{"formula": "LiAlSe2", "sg": "I-42d, #122", "xc": "HSE06", "electron effective mass [m_e]": 0.39}
{"formula": "AlH3", "sg": "R-3c", "case": "at 15 GPa", "xc": "r2SCAN", "electron effective mass [m_e]": 0.35}
{"formula": "AgCd2AlSe4", "sg": "I-42m, #121", "xc": "PBEsol", "electron effective mass [m_e]": 0.08}
{"formula": "WMoSSe3", "sg": "C2/m, #12", "xc": "r2SCAN+D3(BJ)", "remark": "doubtful", "electron effective mass [m_e]": 0.56}
{"formula": "Sr3Bi2O8", "sg": "R-3m, #166", "xc": "LDA", "electron effective mass [m_e]": 0.28}
{"formula": "NaMg2AlSeS3", "sg": "Cm, #8", "case": "(010) plane strained biaxially by +1%", "xc": "PBEsol", "electron effective mass [m_e]": 0.25}
{"formula": "rhombohedral perovskite BiAlO3", "case": "uniaxially strained by -2.4% along [11-20]", "xc": "HSE06", "electron effective mass [m_e]": 0.34}
{"formula": "HfSeI2", "sg": "R3m, #160", "xc": "LDA", "remark": "doubtful: it relaxed to a cell whose proportions differ from the given one's by over 8%", "electron effective mass [m_e]": 1.04}
{"formula": "SnS", "case": "two-dimensional structure, same cell size and shape as SnSe", "xc": "PBEsol", "electron effective mass [m_e]": 0.21}
{"formula": "C6H4Br2S", "sg": "P21/c, #14", "case": "under 0.5 GPa pressure", "xc": "LDA", "remark": "doubtful", "electron effective mass [m_e]": 5.23}
{"formula": "RbKCu2C4", "sg": "P-4m2, #115", "case": "under 4 GPa pressure", "xc": "HSE06", "electron effective mass [m_e]": 0.35}
{"formula": "Cu2MgCl4", "sg": "Aem2", "xc": "GFN1-xTB (tight binding)", "electron effective mass [m_e]": 0.80}
{"formula": "CsSrSb", "sg": "P63/mmc, #194", "xc": "SCAN+rVV10", "electron effective mass [m_e]": 0.37}
{"formula": "BaTiS4", "sg": "C2/c, #15", "case": "+2% biaxial strain parallel to (100), zero out-of-plane strain", "xc": "r2SCAN", "remark": "doubtful", "electron effective mass [m_e]": 2.80}
{"formula": "MgCu2SnS4", "sg": "I-42m, #121", "xc": "PBEsol", "electron effective mass [m_e]": 0.09}
{"formula": "K2PdTe2", "sg": "Cmc21, #36", "xc": "revTPSS", "electron effective mass [m_e]": 0.50}